Calculated properties

Zr6ON2 (Pnnm)
functional: r2SCAN
NN Zr–N separation: 2.25 angstrom
NN Zr–O separation: 2.27 angstrom

GaSnIBr4 (C2/m)
functional: r²SCAN+rVV10
NN Ga–Br separation: 2.29 angstrom
NN Sn–I separation: 2.92 angstrom

BaLa4Cu4FeO13 (P4/m)
functional: r²SCAN+U
NN Cu–O separation: 1.86 angstrom
NN Fe–O separation: 1.96 angstrom
NN La–O separation: 2.47 angstrom
NN Ba–O separation: 2.95 angstrom

BiCuP2Se6 (P-31c)
functional: r²SCAN+rVV10
NN P–Se separation: 2.20 angstrom
NN Cu–Se separation: 2.67 angstrom
NN Bi–Se separation: 2.96 angstrom

Ti3BrCl7 (P1)
functional: r²SCAN+U+rVV10
NN Ti–Cl separation: 2.39 angstrom
NN Ti–Br separation: 2.62 angstrom

LaMnSbO (P4/nmm)
functional: r2SCAN
NN La–O separation: 2.41 angstrom
NN Mn–Sb separation: 2.73 angstrom

AsTeAt (P3m1)
functional: r²SCAN+rVV10
NN As–Te separation: 2.81 angstrom
NN As–At separation: 3.11 angstrom

Sr2Cu6P5 (I4/mmm)
functional: r2SCAN
minimum P–P interatomic distance: 2.33 angstrom
NN Cu–P separation: 2.41 angstrom
NN Sr–P separation: 3.10 angstrom

niobium platinum selenide NbPt2Se3 (P21/m)
functional: r²SCAN+rVV10
NN Pt–Se separation: 2.46 angstrom
NN Nb–Se separation: 2.52 angstrom

indium chromium selenide InCrSe3 (Cmc21)
functional: r²SCAN+rVV10
NN In–Se separation: 2.53 angstrom
NN Cr–Se separation: 2.55 angstrom

LaTa3O9 (Pnma)
functional: r2SCAN
NN Ta–O separation: 1.95 angstrom
NN La–O separation: 2.46 angstrom

Sr3Si4P6 (P21/m)
functional: r2SCAN
NN Si–P separation: 2.23 angstrom
NN Sr–P separation: 3.01 angstrom

C17H17O5P (P21)
functional: r²SCAN+rVV10
NN H–O separation: 0.97 angstrom
NN C–H separation: 1.08 angstrom
NN C–O separation: 1.22 angstrom
minimum C–C interatomic distance: 1.37 angstrom
NN P–O separation: 1.48 angstrom

barium hafnium oxide Ba2HfO4 (I4/mmm)
functional: r2SCAN
NN Hf–O separation: 2.08 angstrom
NN Ba–O separation: 2.65 angstrom

tetradymite (Bi2Te2S) (R-3m)
functional: r²SCAN+rVV10
NN Bi–S separation: 3.01 angstrom
NN Bi–Te separation: 3.03 angstrom

Cs2ZnAt4 (P21/m)
functional: r²SCAN+rVV10
NN Zn–At separation: 2.69 angstrom
NN Cs–At separation: 3.83 angstrom

tungsten molybdenum telluride WMoTe4 (Cm)
functional: r²SCAN+rVV10
NN Mo–Te separation: 2.70 angstrom
NN W–Te separation: 2.70 angstrom

Ba3ScB9O18 (P63/m)
functional: r2SCAN
NN B–O separation: 1.32 angstrom
NN Sc–O separation: 2.12 angstrom
NN Ba–O separation: 2.70 angstrom

monoclinic strontium zinc tungstate
functional: r2SCAN
NN W–O separation: 1.92 angstrom
NN Zn–O separation: 2.09 angstrom
NN Sr–O separation: 2.54 angstrom

NiB (Cmcm)
functional: r2SCAN
minimum B–B interatomic distance: 1.78 angstrom
NN Ni–B separation: 2.09 angstrom

zinc aluminate spinel
functional: r2SCAN
NN Al–O separation: 1.91 angstrom
NN Zn–O separation: 1.95 angstrom

SrNi (R-3m)
functional: r²SCAN+rVV10
minimum Ni–Ni interatomic distance: 2.34 angstrom
NN Sr–Ni separation: 3.08 angstrom

CrTiS4 (C2/m)
functional: r²SCAN+rVV10
NN Cr–S separation: 2.37 angstrom
NN Ti–S separation: 2.39 angstrom

carborundum (P3m1)
functional: r2SCAN
NN Si–C separation: 1.88 angstrom